First-principles data

Calculations on gaseous ReS2⁻ (triplet, anion of: rhenium disulfide) with ωB97X-D3(BJ) yield a central atom–ligand distance d(Re–S) of 2.124 Å and a S-Re-S bond angle of 145 deg.
With ωB97X-D3(BJ), we obtain for the gas-phase reaction Ru(C2H5)Cp(CO) + cyclo[NHSiH2NHSiH2] → RuH(cyclo[NSiH2NHSiH2])(C2H5)Cp(CO) (second reactant: a molecular model of a silazane ring of two Si; surface modeled: silicon nitride) (remark: a structure keeps a stray imaginary mode; a species has a lower, rearranged form) an entropy of reaction at 298 K and 1 bar of -181.6 J/(mol K) and a ΔZPE of reaction of 3.6 kJ mol⁻¹.
With HSE06 on r²SCAN+rVV10 geometries, we obtain for perovskite-phase SrTiO₃ with Zr occupying 3 of the Ti sites in 8 formula units (P1, one SQS, σij = 0) (remark: not checked against measurements) a calculated E_gap of 3.95 eV.
With RPBE on rescaled r²SCAN geometries, we obtain for a freestanding 1.71-nm-thick (110)-oriented thin film of NiSi₂ (Fm3̄m, No. 225) ([001] transport, 9 ML slab, 300 K) (remark: not checked against measurements) a G_ball/W of 12.2 G₀/nm, a ballistic Landauer conductance per cross-sectional area G/A of 0.543 ×10¹⁵ S/m², a (G_bal/A)/(G_bal/A)_bulk of 0.955 and a bulk-normalized conductivity (CRTA, same τ as bulk) of 0.754.
With RPBE on r²SCAN+rVV10 geometries, we obtain for one Ru atom on free-standing graphene with a single C vacancy under 4% biaxial tensile strain (remark: the same calculation in r2SCAN+rVV10 missed its lab check) an E_bind at the most favourable binding site, free-atom reference, positive when bound of 8.89 eV, a saddle-point energy for permeation relative to the free atom of -6.39 eV, a relative energy of the deepest site (zero: adatom on pristine sheet) of -7.46 eV and an energy relative to an adatom on the pristine sheet at the transition state for passing through of -4.96 eV.
With ωB97M-V//r²SCAN+rVV10, we obtain for the reaction O-H* + IiPr → O* and (IiPr·H)* (IiPr = 1,3-diisopropylimidazol-2-ylidene) on amorphous SiO₂ with 4.1 OH/nm² (simulation cell cross-section 1.45 nm²) (remark: not checked against measurements; one patch of a glass that a learned potential made; the reference surface relaxed to a lower form; the slab has a lower form) a reaction energy from the separated reactants to the adsorbed products of -2.36 eV.
Calculations on interstitial W in diamond cubic Si (Fd-3m) (neutral) with DFT-r2SCAN yield an onsite force constant Φii of the tungsten atom along any direction of 17.3 eV/Å².
With rev-vdW-DF2, we obtain for the band of the symmetric N-H stretch of weakly hydrogen-bonded NH2 bonded to Si (2 modes per cell) at the reacting site before the step N-H* + SiH3(NiPr2) → N-SiH3* + HNiPr2 on β-Si3N4(0001) with 6.0 NH2 and 6.0 NH per nm² (1.5 nm² cell) (remark: not checked against measurements) an integrated IR absorption intensity per cell, polarised along the surface normal of 0.1 km/mol.
With r²SCAN+rVV10//PBE0-D3(BJ), we obtain for the gas-phase reaction Al(EtCp)I2 → Al(EtCp)I + I (remark: not checked against measurements) a reaction enthalpy at 298 K of 301.3 kJ mol⁻¹.
With LAK, we obtain for rammelsbergite (NiAs₂) (r2SCAN cell and atomic positions, with b > a > c) a ballistic conductance per unit area across the (111) plane of 0.412 ×10¹⁵ S/m².
With DFT-r2SCAN, we obtain for an O atom (bonded to 1 In and 3 Zn at 1.93 to 2.14 Å) in amorphous In-Zn oxide (In:Zn = 1:5) (defect-free, quenched sample 2) (remark: such values missed their lab check; a learned potential made the glass) a C_Q (e²qQ/h) of ¹⁷O of 1.63 MHz and a ηQ of 0.76.
With HSE06 on r²SCAN+rVV10 geometries, we obtain for the 180° DW on (010) in o-Hf₀.₉₁₁Si₀.₀₈₉O₂ (Pca21) (tetragonal pattern flipped at the wall, polar layers unshifted, local structure as in the Pbca phase, one random solid-solution snapshot, N = 168 sites) (remark: not checked against measurements) a domain-wall energy of 45 mJ/m².